substitutional hydrogen on an oxygen site (H_O) in amorphous SnO₂ was studied in HISS (remark: a learned potential made the glass; not checked against measurements; in r2SCAN it would probably ionise first at some sites), where its standard deviation over sites of the lowest single-hop barrier (charge +1, from H on metal to a hydroxyl) equals 0.63 eV and its standard deviation over sites of the lowest single-hop barrier (charge +1, H moves among the metals) equals 0.86 eV.
A complex of a substitutional B impurity at the Si site and the O interstitial in zinc blende Si₀.₅Ge₀.₅ (an ordered alloy, charge -1, C1 but nearly Cs symmetry, local vibrational mode: the 2nd highest of 6, mainly a stretch of Ge-B) was studied in HSE06 at r2SCAN's lattice (remark: the structure may be metastable in r2SCAN), where its harmonic wavenumber (64-site cell, one k-point) equals 616 cm-1.
bismuth in place of an tungsten atom in amorphous W₃₆Si₁₄N₅₀ (mean of the per-site values) was studied in r²SCAN (remark: not checked against measurements; a learned potential made the glass; only 1 site gave a value; sites were chosen for an easy hop of the host's atom), where its binding energy to a neighbouring W vacancy (positive if they attract) equals 0.81 eV and its activation energy of the vacancy hop relative to W's own (barrier difference less binding) equals -0.49 eV.
Within PBEsol, bcc Ta Σ3 (111)[11̄0] symmetric tilt grain boundary containing N solute (solute concentration at the boundary of 1 atom/0.76 nm²) (remark: only its sign in r2SCAN was checked against measurements) is found to have a Rice-Wang change in the work of separation per solute atom (negative if embrittling) (solute at its most stable site on either fracture surface) of 0.56 eV.
a parallel bilayer of H-WTe2 on GaS in AbbA CaC stacking (site order bottom to top, uppercase = anion, coherently strained layers) was studied in optB86b-vdW (remark: not checked against measurements), where its electrostatic potential step (vacuum above minus below) equals 48.8 mV, its interlayer shear mode of rigid layers equals 16.3 cm-1 and its interlayer breathing mode of rigid layers equals 26.3 cm-1.
The etch step (*N)2(*NH)SiF + HF(g) + MeOH(g) → (*N)2SiF2···*NH2 + CH3OH(g) (HF adding across the Si-N back bond (to *NH), with MeOH as the proton's relay) on β-Si₃N₄(0001) surface with 6.0 NH₂ groups and 6.0 NH groups per nm² (lateral cell size: 1.50 nm²) was studied in transition-state theory on HSE06-D3(BJ)//r2SCAN+rVV10 (remark: r2SCAN+rVV10 missed its lab check on barriers; a higher saddle may lie on the way; the products lie above the transition state), where its log10 of the rate constant of crossing the barrier in s⁻¹ (from the adsorbed state, 25 °C) equals -10.2, its log10 of the rate constant of crossing the barrier in s⁻¹ (from the adsorbed state, 250 °C) equals -0.7 and its log10 of the rate constant of crossing the barrier in s⁻¹ (from the adsorbed state, 600 °C) equals 4.3.
Within PBEsol, perovskite SrZrO3 with 1 Zn for Zr and 1 O vacancy in 8 formula units (lowest arrangement found, stress-free, space group P1, pseudocubic axes a ≤ b ≤ c) (remark: not checked against measurements; includes local shifts around the defects) is found to have a mean polar displacement of Zr along a of 0.040 Å, a mean polar displacement of Zr along b of 0.014 Å and a mean polar displacement of Zr along c of 0.006 Å.
An ordered monolayer of the alkyne C12H5F17 (R-C≡CH → RCC* + ½ H2, R = 1H,1H,2H,2H-perfluorodecyl) on Pt(111) (clean surface) was studied in rev-vdW-DF2 (remark: not checked against measurements; a small difference, which magnifies errors), where its reaction energy per added molecule (on going from 2.50 to 3.00 per nm², negative if favourable) equals -2.1 eV and its reaction energy per added molecule (on going from 3.00 to 3.75 per nm², negative if favourable) equals -0.7 eV.
Sb on Nb's site in Nb (Im-3m) was studied in r²SCAN, where its Bader charge of Sb equals -1.09 e, its magnetic moment of Sb equals 0 μB and its shortest Sb-Nb distance equals 2.94 Å.
Within r²SCAN, an O atom (bonded to 2 Ga and 1 Zn; 3.46 Å from the defect) at interstitial H (charge +1; as a hydroxyl; nearest metals Ga at 2.5 Å, Ga at 2.5 Å, Ga at 3.3 Å, Zn at 3.4 Å and Ga at 3.5 Å) in amorphous indium gallium zinc oxide with an atomic ratio of In:Ga:Zn = 1:3:2 (remark: not checked against measurements; a learned potential made the glass; without the cell's charged background, about 0.2 eV higher per unit of positive charge; with the core hole its sign may differ) is found to have an initial-state O 1s binding-energy shift (relative to its element's mean in the defect-free film) of 0.14 eV and an initial-state O 1s binding-energy shift (relative to the same atom without the defect) of 0.38 eV.
Within rev-vdW-DF2, CH₃CH(CH₃)NC(CH₃)NC(CH₃)CH₃* → CH₃CH(CH₂)NC(CH₃)NC(CH₃)CH₃* + H* on the Al-terminated NiAl(100) surface (remark: this method missed its lab check) is found to have an activation barrier from the adsorbed reactant of 1.12 eV and an energy of the transition state relative to the gas-phase reactant of -2.44 eV.
An ordered monolayer of the alkyne C20H38 (R-C≡CH → RCC* + ½ H2, R = octadecyl) on bare TiN(100) (3.74 molecules per nm², 1 per cell) was studied in rev-vdW-DF2 (remark: this kind of calculation missed its lab check; such tilts were far too large), where its tilt of the tails from the surface normal equals 50 degrees.
A complex of a substitutional Mg impurity at the Al site and the H interstitial in AlN (charge 0, Cs symmetry, local vibrational mode: the 3rd highest of 3, a bend or wag of H across its bond to N) was studied in r²SCAN, where its harmonic wavenumber equals 1002 cm-1.
An O atom (bonded to 1 In, 2 Ga and 1 Zn; 3.58 Å from the defect) at an O vacancy (charge +2; the missing O was bonded to 2 In and 1 Ga; nearest metals In at 2.3 Å, Ga at 2.7 Å, In at 2.8 Å, Ga at 3.1 Å and Ga at 3.3 Å) in amorphous In-Ga-Zn oxide (In:Ga:Zn = 1:4:1) was studied in HSE06 on r2SCAN geometries (remark: such values missed their lab check; a learned potential made the glass), where its quadrupole coupling C_Q of ¹⁷O equals -4.58 MHz.
Within PBEsol on r2SCAN+rVV10 geometries, a short-circuited TiN(111)/Al₀.₆₇Sc₀.₃₃N(0001)/TiN(111) capacitor with a wurtzite film and Ti-terminated electrodes (8 cation planes thick, ordered alloy with zigzag chains of the rarer cation, rock-salt TiN strained to fit the film, single domain, with Mg in place of all the outermost cations at its top interface, polarized away from the top interface) (remark: the same calculation in HSE06 missed its lab check; the electrode is strained by up to 5.6%) is found to have an electron barrier (interface that the polarization points away from) of 1.35 eV, an electron barrier (interface that the polarization points toward) of 1.44 eV, a hole barrier (interface that the polarization points away from) of 1.49 eV and a hole barrier (interface that the polarization points toward) of 1.40 eV.
The reaction Cr* + 3 F* + 2 Ga(NMe2)3(g) → Cr vacancy + CrF(NMe2)2(g) + 2 GaF(NMe2)2(g) at a top Cr atom (originally bonded to 5 F) on 5-fold site on the CrF₃(011̄2) surface (in-plane supercell area: 1.27 nm2) was studied in RPBE//r2SCAN+rVV10 (remark: r2SCAN+rVV10 missed its lab check on which materials etch; includes a rearrangement of the surface), where its overall reaction energy per atom removed equals 2.28 eV.